DFT results

With DFT (r2SCAN), we obtain for Cs₂MgSnSe₄ in I-42m, tetragonal a min. optical phonon freq. at Γ (imag. as negative) of 43.37 1/cm.

With SevenNet-0 (machine-learned potential), we obtain for YInPbCl₆ in P312, trigonal a min. optical phonon freq. at Γ (imag. as negative) of 19.97 1/cm.

With MACE-MPA-0 (machine-learned potential), we obtain for GaBiS₂ in R-3m, rhombohedral a min. optical phonon freq. at Γ (imag. as negative) of 26.88 1/cm.

With DFT-PBEsol, we obtain for Ga₃AsTe₃ in R3m, rhombohedral a min. optical phonon freq. at Γ (imag. as negative) of -65.46 1/cm.

Calculations on CoPtPdNi5 in P4/mmm with EAM (force field) yield a min. optical phonon freq. at Γ (imag. as negative) of 100.8 1/cm.

Calculations on Co₃Mn₂Ru₂Ni in P-4m2, tetragonal with PET-OMat-S (machine-learned potential) yield a min. optical phonon freq. at Γ (imag. as negative) of 139.0 1/cm.

With DFT-PBEsol, we obtain for RbGaBiH in P3m1, trigonal a min. optical phonon freq. at Γ (imag. as negative) of 67.59 1/cm.

With MACE-MPA-0 (machine-learned potential), we obtain for AlIn5P4Sb2 in Cm a min. optical phonon freq. at Γ (imag. as negative) of 39.14 1/cm.

Calculations on Rb₂K₂ZnBi₂ in R-3m, rhombohedral with N12 yield a min. optical phonon freq. at Γ (imag. as negative) of 15.45 1/cm.

Calculations on C₇H₉NO₆S in P-1, triclinic (1.5 GPa) with rVV10 yield a min. optical phonon freq. at Γ (imag. as negative) of 52.56 1/cm.

With DFT-PBEsol, we obtain for Zr₄PdNi in I422, tetragonal a min. optical phonon freq. at Γ (imag. as negative) of 115.6 1/cm.

With EAM (force field), we obtain for Fe₇Pt in Cmmm, orthorhombic a min. optical phonon freq. at Γ (imag. as negative) of 40.03 1/cm.

With DFT (r2SCAN), we obtain for InAlPAs in Pmn21 a min. optical phonon freq. at Γ (imag. as negative) of 66.70 1/cm.

With vdW-DF2, we obtain for PSeCl in P21/m a min. optical phonon freq. at Γ (imag. as negative) of -98.13 1/cm, an onset energy of strong light absorption (abs. coeff. 10/μm) of 1.850 eV, a reflectance at 589 nm of 40.97 %, a refractive index n (λ = 589 nm) of 4.321, a 589 nm extinction coefficient of 0.983 and a refractive index n (λ = 193 nm) of 0.765.

With MACE-MPA-0 (machine-learned potential), we obtain for Hf3V2In3 in Immm a min. optical phonon freq. at Γ (imag. as negative) of -102.0 1/cm.

With MACE-MPA-0 (machine-learned potential), we obtain for MgScAlHfO₆ in R3, rhombohedral a min. optical phonon freq. at Γ (imag. as negative) of 176.7 1/cm.

Calculations on epsilon-FeSi in P2₁3, cubic (8 GPa) with DFT (LDA) yield a min. optical phonon freq. at Γ (imag. as negative) of 224.0 1/cm.

With DFT-PBEsol, we obtain for Pd₆Au₅Cd in P2/m, monoclinic a min. optical phonon freq. at Γ (imag. as negative) of 59.71 1/cm.

With hybrid DFT (HSE06), we obtain for Al₃As₂Sb in Immm, orthorhombic a min. optical phonon freq. at Γ (imag. as negative) of -56.12 1/cm.

With DFT (r2SCAN), we obtain for Cs2UO4 in I4/mmm (+0.75% biaxial strain in the (001) plane) a min. optical phonon freq. at Γ (imag. as negative) of 66.52 1/cm, a mean electronic dielectric constant ε_∞ of 3.789, an orientationally averaged refractive index in the long-wavelength limit of 1.946 and a n_e − n_o of -0.212.

With optB88-vdW, we obtain for Ca₂Rh₃Pt in R-3m, rhombohedral a min. optical phonon freq. at Γ (imag. as negative) of 80.29 1/cm.

Calculations on Mg2Hg3ZnS6 in P3m1 with PET-OMat-S (machine-learned potential) yield a min. optical phonon freq. at Γ (imag. as negative) of 20.77 1/cm.

With PET-OMat-S (machine-learned potential), we obtain for Sc₂In₂GaN₅ in R3m, rhombohedral a min. optical phonon freq. at Γ (imag. as negative) of 69.09 1/cm.

With hybrid DFT (HSE06), we obtain for PbOsF₆ in R-3, rhombohedral (remark: doubtful: the run may have ended in a false, metastable or unconverged electronic or spin state) a min. optical phonon freq. at Γ (imag. as negative) of -632.6 1/cm.